Calculated properties

crystal  system  method  remark  quadrupole coupling C_Q of ¹¹⁵In [MHz]
amorphous InGaZnO4 quenched at 3 K/ps  In atom (bonded to 6 O; 3.12 Å from the defect) at interstitial H (charge +1; as a hydroxyl; nearest metals Ga at 2.5 Å, Ga at 2.5 Å, In at 2.7 Å, In at 2.7 Å and In at 3.0 Å)  HSE06 on r2SCAN geometries  such values missed their lab check, which had only other elements; a learned potential made the glass  293